Calculated properties

At the PBEsol level, Ga2PAs (Ima2) shows a density of 4.772 g/cm³, a mean distance to the nearest neighbour of 2.382 Å, a lattice constant a of 7.845 Å, a lattice constant b of 7.847 Å and a lattice constant c of 11.09 Å.
At the AM05 level, AlBN$_{2}$ (No. 156) shows a lowest optical phonon at the zone centre (negative if imaginary) of 302.1 cm⁻¹ and a mean electronic relative permittivity of 4.918.
At the GW (G0W0@PBE) level, Sn2CO6 (C2) shows a computed band gap of 3.62 eV.
At the PBE level, YSc$_{2}$N$_{3}$ (No. 164) shows a volume of 12.6 Å³/atom.
At the PBEsol level, Zn$_{2}$Ta (No. 227) shows a density of states at the Fermi level of 0.346 states/eV per atom, a shear modulus (Hill average) of 118.8 GPa, a Young's modulus (Hill average) of 291.9 GPa, an elastic constant C11 of 339.2 GPa, an elastic constant C12 of 99.39 GPa and an elastic constant C44 of 118.0 GPa.
At the rev-vdW-DF2 level, marcasite-type RuSb$_{2}$ (-1% equibiaxial strain in (001)) (remark: without LO-TO splitting) shows a highest zone-center phonon of 243 cm-1.
According to PBE, MnDySi (No. 62) has a magnetic moment of 2.32 μB/atom.
According to PBEsol, Zr$_{2}$CaPbO$_{6}$ (No. 123) has an electron effective mass of 0.64 m_e.
According to PBEsol, Mg3SeTe2 (Imm2) (+1.5% uniaxial strain along [100]) has a volume of 30.9 Å³/atom.
At the MS2 level, NbTaTiC$_{3}$ (No. 6) (applied [001]–[100] shear of +4.5%) shows a density of states within about 0.4 eV of the Fermi level of 0.312 states/eV per atom.
According to HSEsol, tetragonal BiLa2O6Sc (P4/mmm, No. 123) has a computed band gap of 0.00 eV.
At the PBE+U level, Nb$_{2}$Co$_{4}$O$_{9}$ (No. 165) shows a largest spin moment on one atom of 2.700 μB. When Nb2Co4O9 (P-3c1) is measured, the ordered moment is 3 μB (for Co, approximate, neutron diffraction).
At the SevenNet-l3i5 (machine-learned potential) level, InGaAl2S6 (R3) shows a shear modulus (Hill average) of 29.61 GPa, a Young's modulus (Hill average) of 79.88 GPa, an elastic constant C11 of 143.7 GPa, an elastic constant C12 of 77.41 GPa, an elastic constant C13 of 52.87 GPa and an elastic constant C33 of 140.9 GPa.
According to PBE, AuIn (P4/mmm) has a density of 12.07 g/cm³, a mean distance to the nearest neighbour of 2.891 Å, a lattice constant a of 3.853 Å, a lattice constant c of 2.891 Å and a mean distance from the Au site to its 12 nearest neighbours of 3.180 Å.
At the PBEsol level, SnGeS3Se (P1) (+3% biaxial strain in the (001) plane) shows a volume of 26.9 Å³/atom.
According to AM05, full-Heusler GaZrCo$_{2}$ (No. 225) has a computed band gap of 0.00 eV.